{"compound": "MgZn3Te4", "system": "(11-20) film, about 11 Å thick, with O for the outermost Te", "method": "hybrid DFT (HSE06)", "calculated energy gap [eV]": 2.7}
{"compound": "Ni₆Ge₂Si", "space_group": "P6̄2m", "method": "hybrid DFT (HSE06)", "remark": "doubtful: it includes the strain energy of another functional's geometry", "E_f [eV per atom]": -0.4}
{"compound": "zirconium disilicide (ZrSi₂)", "space_group": "Cmcm", "system": "(100) face, 5.5 Å film", "method": "SCAN+rVV10", "remark": "doubtful: it includes the strain energy of another functional's geometry", "surface energy [J/m^2]": 2.3}
{"compound": "TiZrHf₂N₄(112̄0) surface", "space_group": "R3̄m", "system": "6.3 Å film", "method": "r2SCAN+rVV10", "surface energy [J/m^2]": 3.2}
{"compound": "Pt₃TeSe₅", "system": "Bi at the Te position in a sheet, 1 in 4", "method": "vdW-DF3-opt2", "calculated largest E_g near the Fermi energy [eV]": 0.955, "calculated energy gap between occupied and unoccupied states [eV]": 0.000}
{"compound": "In₆Ga₂Sb₅PAs₂", "space_group": "Cm", "method": "DFT (r2SCAN)", "volume [A^3/atom]": 31}
{"compound": "ilmenite-type zinc metastannate", "space_group": "R3̄", "system": "Co at the Zn position, 25% Co", "method": "LDA+U", "M_tot per cell [Bohr magnetons]": 3, "largest on-site spin moment [Bohr magnetons]": 2.632}
{"compound": "Al₃Cu₂NiZr₃", "space_group": "P6̄2m", "method": "SevenNet-l3i5 (machine-learned potential)", "second-order elastic constant C44 [GPa]": 48.90, "VRH Poisson's ratio": 0.387, "polycrystalline longitudinal sound velocity [km/s]": 5.087, "polycrystalline shear wave velocity [km/s]": 2.184, "Debye temperature (elastic) [K]": 288.3}